Simulation summary

| Formula | Symmetry | Theory | Remark | Magnetization M [μ_B/atom] |
|---|---|---|---|---|
| Bi2BeB2O7 | P-421m | r²SCAN+rVV10 | - | 0.00 |
| VOsSb3 | P-4c2 | DFT (r2SCAN) | the magnetic order is undecided | 0.00 |
| Al4 C7 Hf4 | P3̄m1 | DFT (r2SCAN) | - | 0.00 |
| B4 Mg1 N2 Sc2 Ti1 | P2/m | DFT (r2SCAN) | - | 0.00 |
| Mg4 Rh1 Zn1 | I422 | r²SCAN-L | - | 0.00 |
| monoclinic GaAlO₃ | - | DFT (r2SCAN) | - | 0.00 |
| Ba5SrTe2O12 | I41/a | r²SCAN+rVV10 | - | 0.00 |
| Ge1 Sb1 Te4 Y1 | P2₁/m | DFT (r2SCAN) | - | 0.00 |